Formula  Case  Functional  Remark  Bader charge of Al (ground state) [e]  Bader charge of Al (with the core hole, counting its charge) [e]  Adsorbate's gain of Bader electrons with the core hole (which overstates the charge transfer)
bare AlN (10-10) substrate  Al atom (in C4H10AlO; bonded to O and C, and to 2 N of the surface) of reacted AlMe2(OiPr) (split into C4H10AlO (on Al and N) and CH3 (on Al)), coverage 0.59 × 10¹⁴ cm⁻²  r2SCAN on r2SCAN+rVV10 geometries  other products may be lower  2.36  2.49  0.46